Calculated properties

r²SCAN run on O_i near the a-Al2O3/a-In3GaZn2O8 interface, 2.8 Å into the amorphous In3GaZn2O8 from interface 1, bonded to 1 In + 1 O + 1 Zn at charge +2, bonded to 1 Al + 2 In + 1 Zn at charge -2 (remark: one site in one model; shallow levels aren't counted; its depth differs with its charge) finished: most stable defect charge state with the Fermi energy at the amorphous In3GaZn2O8 valence-band edge = 1 e, q(EF = E_CBM), a-In3GaZn2O8 = -2 e